Computed values

At the r2SCAN+rVV10 level, the band of the scissor of CH2 bonded to C and Mo (one mode per cell) at the reacting site after the step O-MoCl4* + BEt3 → O-MoEtCl3* + BEt2Cl (earlier: MoCl5 binds at O-H and loses Cl as HCl) on α-cristobalite SiO<sub>2</sub>(101) with a single-silanol density of 4.9 nm⁻² (1.6 nm² supercell) (remark: such values missed their lab check in r2SCAN+rVV10; the product may have lower forms) shows a harmonic frequency ω of 1444 cm^-1.